wurtzite AlN [P6_3mc], P-on-Al substitution, in its lowest form at each charge; r2SCAN (remark: not checked against measurements); charge-state -2 relaxation volume, Fermi level pinned to the valence band edge 11.5 Å^3; relaxation volume at charge -2, Fermi level at the bottom of the conduction band -2.0 Å^3; linear strain dependence of the formation energy under in-plane biaxial tension on (001), defect charge -2, Fermi level pinned at the valence band edge -313 meV/%; strain derivative of the defect formation energy for uniaxial stress along [100] (tensile strain positive), charge state -2, EF at the VBM, minimum over defect orientations -145 meV/%; maximum strain derivative of the defect formation energy over orientations, uniaxial tension along [100], charge state -2, Fermi level at the VBM -45 meV/%
3C-SiC, In at an interstitial site, in the lowest form on its migration path; r2SCAN (remark: not checked against measurements); charge-state +3 relaxation volume, Fermi level pinned to the valence band edge 18.9 Å^3; relaxation volume at charge +3, Fermi level at the bottom of the conduction band 17.6 Å^3
CoSi [P213], Si vacancy; r2SCAN; relaxation volume in a 128-site supercell -0.2 Å^3
cubic BAs, Si-on-As substitution, in its lowest form at each charge; HSE06 (remark: not checked against measurements); charge-state -1 relaxation volume, Fermi level pinned to the valence band edge -2.0 Å^3; relaxation volume at charge -1, Fermi level at the bottom of the conduction band -1.0 Å^3; linear strain dependence of the formation energy under in-plane biaxial tension on (001), defect charge -1, Fermi level pinned at the valence band edge 28 meV/%; formation energy change per unit tensile strain under [110] uniaxial stress, q = -1, EF at the valence band maximum 14 meV/%